Sr2MgWO6 in Fm-3m | GGA-PBEsol | relative energy E<sub>rel</sub> (reference: P4/mbm structure) -175.1 meV atom⁻¹
strontium hafnium oxide (SrHfO<sub>3</sub>) in #63 | r²SCAN | relative energy E<sub>rel</sub> (reference: P4/mbm structure) -7.41 meV atom⁻¹
cubic perovskite CsGeI<sub>3</sub> | DFT-LDA (remark: doubtful: it includes the strain energy of another functional's geometry) | relative energy E<sub>rel</sub> (reference: P4/mbm structure) 11.55 meV atom⁻¹
intermetallic Pt<sub>3</sub>Al in #221 | DFT-LDA (remark: doubtful: it includes the strain energy of another functional's geometry) | relative energy E<sub>rel</sub> (reference: P4/mbm structure) 9.52 meV atom⁻¹